Computed values

crystal & symmetry & case & theory & remark & result \\
\hline
Al$_2$GaIn$_3$As$_5$P & Cm & - & HSE12s & doubtful: it includes the strain energy of another functional's geometry & alloy formation enthalpy from the Cm parent compounds In$_3$GaAl$_2$As$_6$ and In$_3$GaAl$_2$P$_6$ -0.331 meV/atom \\
Cr$_2$Nb$_2$VTi$_2$ & C2/m & - & DFT-LDA & doubtful: it includes the strain energy of another functional's geometry & E$_f$ 0.11 eV per atom \\
CuCoNb & Amm2 & - & BEEF-vdW & - & electronic DOS in a window of about ±0.4 eV centered on the Fermi energy 1.280 states/eV per atom; electron spin polarization in an energy window around E$_F$ -7.78 %; largest atomic spin magnetic moment 1.100 Bohr magnetons \\
AgScTe$_2$ & R3m & - & GW (G0W0@HSE06) & - & computed width of the largest electronic gap close to E$_F$ 1.284 eV; computed energy gap between occupied and unoccupied states 1.284 eV \\
Co$_3$Ge$_4$ & C2/m & - & DFT (PBEsol) & - & electronic DOS in a window of about ±0.4 eV centered on the Fermi energy 0.828 states/eV per atom \\
Pt$_4$MgCa$_2$Ge$_3$ & C222 & Au substitutional on Pt (Au$_{\mathrm{Pt}}$) (site 2 of 3), 1 in 12 & PET-OMat-S (machine-learned potential) & doubtful & substitutional energy 0.96 eV \\
hexagonal SnMn$_3$ & P6$_3$/mmc & Ge substitutional on Sn (Ge$_{\mathrm{Sn}}$), 1 in 6 & hybrid DFT (HSE06) & doubtful: it includes the strain energy of another functional's geometry & substitutional energy 0.27 eV \\
hafnium disilicide (HfSi$_2$) & C2/c & Ga substitutional on Hf (Ga$_{\mathrm{Hf}}$), 1 in 10 & MS0 & doubtful: it includes the strain energy of another functional's geometry & substitutional energy 3.95 eV \\
InCuSc & P6$_3$/mmc & neutral Sc interstitial (Sc$_{\mathrm{i}}$), 36-atom cell, from the pure elements & hybrid DFT (HSE06) & doubtful: it includes the strain energy of another functional's geometry & defect formation enthalpy ΔH$_f$ 1.60 eV \\
GaMo$_2$C MAX phase & P6$_3$/mmc & Li substitutional on Mo (Li$_{\mathrm{Mo}}$), 1 in 16 & r2SCAN+rVV10 & - & substitutional energy -0.30 eV \\
CdScMg$_2$ & I4/mmm & - & DFT (r2SCAN) & - & lattice parameter a 5.000 angstrom; c-axis length 13.94 angstrom; D$_{calc}$ 3.926 g/cm^3; mean nearest-neighbour (NN) spacing 3.019 angstrom; mean interatomic distance between magnesium and its 14 nearest neighbouring atoms 3.262 angstrom \\
VPt4SSe9 & P3m1 & Te substituting for Se (site 8 of 9), 1 in 27 & r2SCAN+rVV10 & doubtful: the cells may differ in a second way, such as a distortion that only some of them made, so their differences needn't come from the stated change & electronic DOS in a window of about ±0.4 eV centered on the Fermi energy 0.244 states/eV per atom; electron spin polarization in an energy window around E$_F$ 44.71 %; total spin magnetic moment of the cell 4.018 Bohr magnetons; largest atomic spin magnetic moment 1.611 Bohr magnetons \\
Zr4CuP & P4/mcc & - & DFT-LDA & - & electronic DOS in a window of about ±0.4 eV centered on the Fermi energy 0.942 states/eV per atom \\
SnAl$_2$Sr$_3$Ge & Imm2 & neutral Ge vacancy (V$_{\mathrm{Ge}}$), 35-atom cell & DFT (PBEsol) & - & electronic DOS in a window of about ±0.4 eV centered on the Fermi energy 0.442 states/eV per atom \\
AlY$_4$S$_3$ & Cmmm & Cd substitutional on Al (Cd$_{\mathrm{Al}}$), 1 in 4 & DFT (r2SCAN) & - & lattice parameter a 8.173 angstrom; cell parameter along the b axis 11.40 angstrom; c-axis length 3.911 angstrom; avg. dopant–NN distance (6 neighbors) 2.919 angstrom; volume change per atom 0.284 % \\
Sc3Rh2Pt & P4/mmm & (101) surface, 9.1 Å film & AM05 & - & electronic DOS in a window of about ±0.2 eV centered on the Fermi energy 0.478 states/eV per atom \\
ZnCo$_2$ScGe$_2$ & P$\bar{3}$m1 & Ni substitutional on Co (Ni$_{\mathrm{Co}}$), 1 in 12 & DFT (PBEsol) & - & electronic DOS in a window of about ±0.4 eV centered on the Fermi energy 0.650 states/eV per atom \\
(010)-oriented SnGaAu$_3$ surface & P2$_1$/m & 8.4 Å film & GAM & - & E$_{vac}$ − E$_F$ 4.39 eV \\
IrNiKCl$_6$ & P312 & neutral H at an interstitial site (H$_{\mathrm{i}}$), 27-atom cell & PBEsol+DMFT & - & long-time d-shell moment in the paramagnet (maximum over sites) 1.887 Bohr magnetons; maximum short-time (τ = 0) d-shell moment 1.919 Bohr magnetons \\
TaCrB4 & P6/mmm & (11-20) surface, 9.2 Å film & TM & - & net magnetic moment μ 0.16 Bohr magnetons per atom \\
Cu2TeBr6 & R-3 & sheet, 2 layers & r2SCAN+rVV10 & - & electron affinity (EA) 4.36 eV \\
Cd3ZnS3Se & Cm & (010) surface, 8.1 Å film & HISS & - & computed energy gap 3.29 eV \\
La$_6$CO$_5$ & C2/m & neutral La vacancy (V$_{\mathrm{La}}$) (site 1 of 2), 36-atom cell, from the pure elements & MACE-MPA-0 (machine-learned potential) & - & defect formation enthalpy ΔH$_f$ 2.12 eV \\
AlGaHgTe$_4$ & I$\bar{4}$ & Ge substitutional on Al (Ge$_{\mathrm{Al}}$), 1 in 5 & DFT (PBEsol) & doubtful & total spin magnetic moment of the cell 0.305 Bohr magnetons; largest atomic spin magnetic moment 0.037 Bohr magnetons \\
Sr2Ir4SnSb3 & P-4m2 & neutral Sb vacancy (4-fold site), 30-atom cell & DFT (r2SCAN) & - & mean radial displacement of the defect's first coordination shell (positive outward) 0.089 angstrom; maximum host-atom displacement 0.184 angstrom \\
SnPtTa$_6$ & Pm$\bar{3}$ & neutral Pt vacancy (V$_{\mathrm{Pt}}$), 32-atom cell & hybrid DFT (HSE06) & - & electronic DOS in a window of about ±0.4 eV centered on the Fermi energy 0.826 states/eV per atom \\
(10$\bar{1}$0)-oriented Al$_6$Ni surface & R$\bar{3}$ & 10.5 Å film & DFT-LDA & - & electronic DOS in a window of about ±0.2 eV centered on the Fermi energy 0.399 states/eV per atom \\
CuAgZr & P$\bar{6}$m2 & Hf substitutional on Zr (Hf$_{\mathrm{Zr}}$), 1 in 12 & DFT (PBEsol) & - & electronic DOS in a window of about ±0.4 eV centered on the Fermi energy 0.636 states/eV per atom \\
TlIn2WO3F3 & R3 & - & r2SCANh & doubtful: it includes the strain energy of another functional's geometry & alloy formation enthalpy from the R3 parent compounds Tl$_3$WO$_3$F$_3$ and In$_3$WO$_3$F$_3$ 0.767 meV/atom \\
ordered MgS$_{0.5}$Te$_{0.5}$ & R3m & - & DFT (r2SCAN) & - & lattice parameter a 4.274 angstrom; c-axis length 21.13 angstrom \\
(100)-oriented Cu$_3$Ni$_2$Y$_2$ surface & C2/m & 4.4 Å film & r2SCAN+rVV10 & - & electronic DOS in a window of about ±0.2 eV centered on the Fermi energy 0.432 states/eV per atom \\
(110)-oriented Bi$_3$LiO$_4$At$_2$ surface & Amm2 & 7.9 Å film & DFT (r2SCAN) & - & electron affinity (EA) 3.15 eV \\